At the r²SCAN+rVV10 level, Ta2NiS6 (P-31m) shows a magnetic moment of 0.00 μB/atom. According to r²SCAN+rVV10, Ru₈PdZn₇Sb₈ (No. 225) has a magnetic moment of 0.00 μB/atom. At the r2SCAN level, WMo3C2 (Pc) shows a magnetic moment of 0.00 μB/atom. At the r2SCAN level, Tb₆Zr₆N₁₁ (No. 12) (remark: 4f moments left out) shows a magnetic moment of 0.00 μB/atom. At the r²SCAN+U+rVV10 level, PbMn₄O₉ (No. 12) shows a magnetic moment of 0.86 μB/atom. According to r2SCAN, Ta₃VP₄ (No. 25) has a magnetic moment of 0.00 μB/atom. At the r2SCAN level, Sn₂Ge₅Si (No. 12) shows a magnetic moment of 0.00 μB/atom. According to r2SCAN, AgF3 (C2/c) has a magnetic moment of 0.00 μB/atom. At the r2SCAN level, CsPtGa₄Si₂ (No. 123) shows a magnetic moment of 0.00 μB/atom. At the r2SCAN level, Co6Ge2B (Amm2) shows a magnetic moment of 0.00 μB/atom. At the r2SCAN level, Cs3Ge13Si4 (Fd-3m) shows a magnetic moment of 0.00 μB/atom. At the r2SCAN level, Ca₃PbS₄ (No. 11) shows a magnetic moment of 0.00 μB/atom. At the r2SCAN level, Ru15Os16IrSi32 (Im-3m) shows a magnetic moment of 0.00 μB/atom. According to r²SCAN+rVV10, LiRhAl₂ (No. 225) has a magnetic moment of 0.00 μB/atom. At the HSE06 level, Li₆TeS₂ (No. 139) shows a magnetic moment of 0.00 μB/atom. According to r²SCAN+rVV10, In₂Se₃ (No. 5) has a magnetic moment of 0.00 μB/atom.